Calculated properties

The recoil ejection of MoCl2 from the surface of Cl/Mo(110) at a coverage of 7.2 atoms/nm² (outward-normal kick to the whole MoCl2 group incl. shared ligands, 10 Mo-Mo and 4 Cl-Mo bonds to the surface, Mo 1.90 Å below the highest atom, 0.84 nm² cell, 0 K, single trajectory at 9.827 eV recoil) was studied in r²SCAN molecular dynamics, where its magnetic moment summed over the atomic spheres of the MoCl2 at 16.03 fs equals 0.00 μB, its magnetic moment summed over the atomic spheres of the MoCl2 at 32.97 fs equals 0.00 μB, its magnetic moment summed over the atomic spheres of the MoCl2 at 54.46 fs equals 2.63 μB, its magnetic moment summed over the atomic spheres of the MoCl2 at 79.67 fs equals 2.64 μB, its magnetic moment summed over the atomic spheres of the MoCl2 at 105.93 fs equals 3.06 μB and its magnetic moment summed over the atomic spheres of the MoCl2 at 146.12 fs equals 3.20 μB.